DFT results

[RPBE//r²SCAN+rVV10] germanium (111) surface, fully chlorine-terminated with one Cl per top Ge atom, after adsorbing 4.8 Cl per nm², removal of one surface atom as GeCl2(g), surface area of 1.25 nm² per cell (remark: not checked against measurements; a rebuilt layer, which a real surface needn't reach; an upper bound): minimum removal energy over the sites sampled, any ligands coming from the surface = 0.32 eV
[HSE06//r²SCAN+rVV10] OH-terminated Si(111) (one OH per top Si) with 7.8 OH per nm² replaced by F, removal of one surface atom as SiF4(g), surface area of 1.15 nm² per cell (remark: not checked against measurements; an upper bound): minimum removal energy over the sites sampled, any ligands coming from the surface = 4.84 eV
[RPBE//r²SCAN+rVV10] Au(100) surface carrying 23.8 adsorbed hydrogen atoms per nm², with no termination before adsorption, removal of one surface atom as AuH(g), surface area of 1.34 nm² per cell (remark: not checked against measurements; a rebuilt layer, which a real surface needn't reach; an upper bound): minimum removal energy over the sites sampled, any ligands coming from the surface = 1.03 eV
[r²SCAN+rVV10] reconstructed hydroxylated tetragonal SrTiO3(001) with SrO termination, μ2-OH bridging two Sr plus lattice OH, after adsorption of 6.6 HF/nm², removal of one surface atom as H2O(g), surface area of 1.21 nm² per cell (remark: not checked against measurements; a rebuilt layer, which a real surface needn't reach; an upper bound): minimum removal energy over the sites sampled, any ligands coming from the surface = 0.96 eV